monoclinic ZrO2 (No. 14), Si-on-Zr substitution adjacent to a Ti-on-Zr substitution
functional: DFT-r2SCAN
remark: some electrons of Si_Zr–Ti_Zr(-2) may be the host's own
association energy ((Si_Zr-Ti_Zr)²⁻ from Si_Zr⁻ + Ti_Zr⁻, isolated defects minus complex): 0.17 eV

h-BN, Mg-on-B substitution adjacent to a Mg-on-B substitution
functional: DFT-HSE06
remark: Mg_B–Mg_B can rearrange into a lower defect
association energy ((Mg_B-Mg_B)⁰ from Mg_B⁰ + Mg_B⁰, isolated defects minus complex): 2.84 eV
association energy ((Mg_B-Mg_B)²⁻ from Mg_B⁻ + Mg_B⁻, isolated defects minus complex): 0.55 eV

HfO2 (Pca21), Zr on Hf's site next to Zr on Hf's site
functional: DFT-HSE06
association energy (Fermi level at the host's own trapped hole's level, isolated defects minus complex): 0.00 eV
association energy (EF at midgap, isolated defects minus complex): 0.00 eV
association energy (EF at the CBM, isolated defects minus complex): -0.27 eV
association energy (neutral defects, isolated defects minus complex): 0.00 eV

alpha-Al2O3, C-on-Al substitution adjacent to a Ca-on-Al substitution
functional: DFT-HSE06
association energy (EF at the VBM, isolated defects minus complex): 0.21 eV
association energy (EF at midgap, isolated defects minus complex): 1.12 eV
association energy (neutral defects, isolated defects minus complex): 4.88 eV